DFT results

## W(110) surface with a 1/2 ML (2×1) oxygen overlayer in threefold sites, O atom (bonded to 3 W of the surface) of reacted HCOOH (split into CH2O (on W) and O (on W)), at a coverage of 0.88/nm²
RPBE ΔSCF on r2SCAN+rVV10 geometries results
remark: its lab check passed, but had no case like this; other products may be lower
core-level O 1s binding energy (from the Fermi level, calibrated to one measured line): 530.40 eV